We ran EAM (force field) on hexagonal Ni$_{2}$PdCo (P-6m2) and found that its elastic tensor component C$_{44}$ is 44.12 GPa, its polycrystalline Poisson's ratio ν (Hill average) is 0.343, its isotropic aggregate V$_{P}$ is 4.815 km s⁻¹, its isotropic aggregate V$_{S}$ is 2.357 km s⁻¹ and its Debye characteristic temperature from elastic data is 342.8 K.
We ran MACE-MPA-0 (machine-learned potential) on trigonal Ti$_{2}$CeO$_{6}$ (P-31m) and found that its elastic tensor component C$_{44}$ is 48.78 GPa, its polycrystalline Poisson's ratio ν (Hill average) is 0.333, its isotropic aggregate V$_{P}$ is 6.867 km s⁻¹, its isotropic aggregate V$_{S}$ is 3.439 km s⁻¹ and its Debye characteristic temperature from elastic data is 496.4 K.
We ran MACE-MPA-0+D3(BJ) (machine-learned potential) on trigonal IrCdRbCl$_{6}$ (P312) and found that its elastic tensor component C$_{44}$ is 8.00 GPa, its polycrystalline Poisson's ratio ν (Hill average) is 0.303, its isotropic aggregate V$_{P}$ is 2.627 km s⁻¹, its isotropic aggregate V$_{S}$ is 1.396 km s⁻¹ and its Debye characteristic temperature from elastic data is 150.2 K.
When tetragonal Ni$_{3}$Co$_{2}$ (I4/mmm) is calculated with SevenNet-l3i5 (machine-learned potential), the elastic tensor component C$_{44}$ is 147.5 GPa, the polycrystalline Poisson's ratio ν (Hill average) is 0.287, the isotropic aggregate V$_{P}$ is 6.303 km s⁻¹, the isotropic aggregate V$_{S}$ is 3.443 km s⁻¹ and the Debye characteristic temperature from elastic data is 518.4 K.
When rhombohedral GaAuPd$_{2}$Sc$_{4}$ (R-3m) is calculated with PET-OMat-S (machine-learned potential), the elastic tensor component C$_{44}$ is 26.50 GPa, the polycrystalline Poisson's ratio ν (Hill average) is 0.368, the isotropic aggregate V$_{P}$ is 4.308 km s⁻¹, the isotropic aggregate V$_{S}$ is 1.966 km s⁻¹ and the Debye characteristic temperature from elastic data is 247.7 K.
We ran MACE-MPA-0 (machine-learned potential) on FeCu4Se4 (I-42m) and found that its elastic tensor component C$_{44}$ is 34.46 GPa, its frequency of the highest optical mode at Γ in the computed cell is 211.8 cm⁻¹, its polycrystalline Poisson's ratio ν (Hill average) is 0.290, its isotropic aggregate V$_{P}$ is 3.888 km s⁻¹, its isotropic aggregate V$_{S}$ is 2.115 km s⁻¹ and its Debye characteristic temperature from elastic data is 259.6 K.
When chalcopyrite CuGaSe2 (I-42d) is calculated with DFT-HSE06, the elastic tensor component C$_{44}$ is 42.68 GPa, the polycrystalline Poisson's ratio ν (Hill average) is 0.295, the isotropic aggregate V$_{P}$ is 4.423 km s⁻¹, the isotropic aggregate V$_{S}$ is 2.386 km s⁻¹ and the Debye characteristic temperature from elastic data is 282.4 K. Experimentally, it has a Debye temperature of 275 K (chalcopyrite).
We ran MACE-MPA-0 (machine-learned potential) on LaMo2Si2C (P4/mmm) and found that its elastic tensor component C$_{44}$ is 77.21 GPa and its polycrystalline Poisson's ratio ν (Hill average) is 0.287.
We ran SevenNet-l3i5 (machine-learned potential) on Nb2W4C3N3 (P3m1) and found that its elastic tensor component C$_{44}$ is 92.26 GPa and its polycrystalline Poisson's ratio ν (Hill average) is 0.352.
When tetragonal Al$_{4}$Co$_{5}$Ti (P4/mmm) is calculated with MACE-MPA-0 (machine-learned potential), the elastic tensor component C$_{44}$ is 122.0 GPa, the polycrystalline Poisson's ratio ν (Hill average) is 0.275, the isotropic aggregate V$_{P}$ is 6.972 km s⁻¹, the isotropic aggregate V$_{S}$ is 3.887 km s⁻¹ and the Debye characteristic temperature from elastic data is 564.0 K.
When trigonal AlAu$_{6}$La$_{2}$ (P-3m1) is calculated with SevenNet-l3i5 (machine-learned potential), the elastic tensor component C$_{44}$ is 26.45 GPa, the polycrystalline Poisson's ratio ν (Hill average) is 0.401, the isotropic aggregate V$_{P}$ is 3.071 km s⁻¹, the isotropic aggregate V$_{S}$ is 1.250 km s⁻¹ and the Debye characteristic temperature from elastic data is 150.4 K.
We ran PET-OMat-S (machine-learned potential) on tetragonal NiCo$_{5}$Mn$_{4}$ (P4/mmm) and found that its elastic tensor component C$_{44}$ is 116.9 GPa and its polycrystalline Poisson's ratio ν (Hill average) is 0.297.